First-principles data

With HSE06, we obtain for a vacant O site near the interface of amorphous Al2O3 on bixbyite-phase In2O3(001) (depth 7.2 Å in bixbyite In2O3 (from interface 2), 4-fold In-coordinated site) (remark: one site in one model; shallow levels aren't counted) a lowest-energy charge state throughout the gap of In2O3 (bixbyite) of 2 e.